First-principles data

Q: What does vdW-DF give for tetragonal MgCdGe2P4 (I-4) (-2.4% biaxial strain in the (001) plane) (remark: doubtful)?
A: The CBM effective mass is 0.15 m_0.

Task: estimate the r2SCAN result for CoAl2O4 spinel (remark: doubtful).
Answer: CBM effective mass 3.67 m_0

Q: What does r2SCAN give for perovskite CsCdF3 (+2% biaxial strain in the (111) plane)?
A: The CBM effective mass is 0.42 m_0.

Q: What does PBEsol give for orthorhombic BaMgTe2O7 (Ama2) (+3% uniaxial strain along [100])?
A: The CBM effective mass is 1.13 m_0.

Task: estimate the LDA result for tetragonal BiOBr (P4/nmm) (+1.5% uniaxial strain along [100]).
Answer: CBM effective mass 0.38 m_0

Task: estimate the PBEsol result for monoclinic InAl3SbAs3 (Cm).
Answer: CBM effective mass 0.10 m_0

Q: What does LDA give for cubic CaZrO3 (Pm-3m)?
A: The CBM effective mass is 0.49 m_0.

Q: What does RPBE give for Be2InN2Cl (P-6m2)?
A: The CBM effective mass is 0.27 m_0.

Task: estimate the r2SCAN result for SrMgTi2O6 (I4mm) (remark: doubtful).
Answer: CBM effective mass 0.90 m_0

Q: What does r2SCAN give for Th2N2Se (I4/mmm) (remark: doubtful)?
A: The CBM effective mass is 0.71 m_0.

Q: What does vdW-DF give for GeSi2N4 (P21/m) (-1% biaxial strain in the (001) plane) (remark: doubtful)?
A: The CBM effective mass is 0.57 m_0.

Q: What does PBEsol give for monoclinic SnWO5 (Cm) (+1.5% biaxial strain in the (001) plane, other dimensions held)?
A: The CBM effective mass is 1.63 m_0.

Task: estimate the PBE result for tetragonal La2CrO6 (I-42m) (-1.5% biaxial strain in the (001) plane) (remark: doubtful).
Answer: CBM effective mass 1.47 m_0

Task: estimate the PBE result for orthorhombic Ba3Ti2SnO9 (Cmmm) (remark: doubtful).
Answer: CBM effective mass 1.53 m_0

Task: estimate the r2SCAN result for rhombohedral InGaAl3N5 (R3m) (-1% biaxial strain in the (0001) plane).
Answer: CBM effective mass 0.26 m_0

Task: estimate the LDA result for δ-GaSe (P6_3mc) (+1% uniaxial strain along [11-20], other dimensions held).
Answer: CBM effective mass 0.10 m_0
Measurements on unstrained GaSe (phase not stated) find an electron mass of 1.6 m_e (along c).

Task: estimate the r2SCAN result for tetragonal AlPS4 (I-4).
Answer: CBM effective mass 0.84 m_0

Task: estimate the r2SCAN result for tetragonal Al2S2Te (I4_1md) (on the lattice of Ga2S2Te).
Answer: CBM effective mass 0.54 m_0

Task: estimate the PBE result for monoclinic TiWO5 (Cc).
Answer: CBM effective mass 1.40 m_0

Task: estimate the LDA result for monoclinic Ge5SiN8 (Pm) (+0.5% uniaxial strain along [010]).
Answer: CBM effective mass 0.32 m_0

Task: estimate the PBE result for Mg2SnSiN4 (C2) (at 12 GPa).
Answer: CBM effective mass 0.28 m_0

Q: What does RPBE give for a two-dimensional (2D) nanosheet of PtZrTiS6?
A: The CBM effective mass is 1.42 m_0.

Task: estimate the PBE result for monoclinic CdZn5O6 (Cm) (-1% uniaxial strain along [100]).
Answer: CBM effective mass 0.10 m_0

Q: What does WC give for monoclinic BiSbSe3 (C2) (remark: doubtful: the gap is so narrow that the bands may be inverted)?
A: The CBM effective mass is 0.14 m_0.